Calculated properties

crystal & functional & remark & result \\
\hline
a-SnGeSbSe (atomic ratio Sn:Ge:Sb:Se = 15:27:26:32) & r²SCAN with HSE06's shift & a learned potential made the glass; this method failed a lab check: Tauc gap, between like materials & computed Tauc gap 0.392 eV \\
a-Si–Y–O–N (27.9 at.% Si, 12.5 at.% Y, 29.8 at.% O and 29.8 at.% N) & r2SCAN & a learned potential made the glass & zero-frequency dielectric constant 10.8 \\
amorphous Ge50Si20Se30 & r²SCAN with HSE06's shift & a learned potential made the glass; this method failed a lab check: Tauc gap, between like materials & computed Tauc gap 0.881 eV \\
amorphous Zn60Ga26Al14 oxide & r²SCAN+rVV10 & a learned potential made the glass & mass density 5.005 g/cm3; Young modulus 98.5 GPa; ⟨CN_cation⟩ 4.26; average distance between bonded atoms 1.928 Å; ΔE_f -1.94 eV atom⁻¹ \\
a-Si21.6Al10.6Sr4.4O63.4 & r2SCAN & a learned potential made the glass & formation energy E_f -3.043 eV atom⁻¹ \\
a-Ga32.1Hf6.6O61.3 & r2SCAN & a learned potential made the glass & zero-frequency dielectric constant 12.0 \\
a-Zr19.1Nb12.2O68.7 & r2SCAN & a learned potential made the glass & zero-frequency dielectric constant 23.9 \\
a-Ti-Nb-La-O (cation ratio Ti:Nb:La = 60:23:17) & r2SCAN & a learned potential made the glass & zero-frequency dielectric constant 28.5 \\
a-Al16.9La13.8Si7.7O61.5 & r2SCAN & a learned potential made the glass & formation energy E_f -3.331 eV atom⁻¹ \\
a-La–Zr–O–N (28.8 at.% La, 12.3 at.% Zr, 41.2 at.% O and 17.7 at.% N) & r²SCAN with HSE06's shift & a learned potential made the glass & computed Tauc gap 3.16 eV; refractive index at 633 nm 2.319 \\
ZrCa metallic glass (atomic ratio Zr:Ca = 72:28) & r2SCAN & a learned potential made the glass & mass density 4.574 g/cm3; ⟨CN⟩ 12.0; average distance between bonded atoms 3.375 Å; ΔE_f 0.239 eV atom⁻¹ \\
a-GeSiSe (atomic ratio Ge:Si:Se = 26:29:45) & r2SCAN & a learned potential made the glass & zero-frequency dielectric constant 13.0 \\